Simulation summary

compound, system, functional, remark, result
clean (111) surface of copper, "(benzene)(1,3-cyclohexadiene)ruthenium adsorbed on a full inhibitor layer of butanethiol (bound by BuSH → C4H9S* + ½ H2; 6.1 per nm²), less one molecule per cell,, 1.48 nm² supercell", transition-state theory on optB88-vdW//r2SCAN+rVV10, not checked against measurements; with estimated vibrations, common logarithm of k_des in s⁻¹ for the molecularly adsorbed species leaving intact at 150 °C 10.0; common logarithm of k_des in s⁻¹ for the molecularly adsorbed species leaving intact at 250 °C 11.6; common logarithm of k_des in s⁻¹ for the molecularly adsorbed species leaving intact at 350 °C 12.6
pristine (100) surface of TiN, "reaction C4H7O* + H2O → butanal + OH* at a full inhibitor layer of butanal (bound by butanal → C4H7O* + ½ H2; 5.6 per nm²), 10 Pa gas pressure, 1.78 nm² cell", transition-state theory on optB88-vdW//r2SCAN+rVV10, r2SCAN+rVV10 missed its lab check on layers' densities and losses; includes a rearrangement of the surface; other bonds change too; the loss may only thin the layer, "log10(net TOF / s⁻¹) at 150 °C, without competing reactions 4.8; log10(net TOF / s⁻¹) at 250 °C, without competing reactions 4.7; log10(net TOF / s⁻¹) at 350 °C, without competing reactions 4.4; log10(net TOF / s⁻¹) at 450 °C, without competing reactions 4.2"